Calculated properties

Co2Pt2Ni3 (space group C2/m), (100) surface, 8.0 Å film / hybrid DFT (HSE06) / density of states within about 0.2 eV of the Fermi level: 0.314 states/eV per atom / spin polarisation near the Fermi level: -21.56 % / largest spin moment on one atom: 2.396 μB